Calculated properties

According to sX-LDA, RuTi3 (Cmcm, orthorhombic) (remark: doubtful: it includes the strain energy of another functional's geometry) has an energy relative to the Immm structure of 55.87 meV/atom.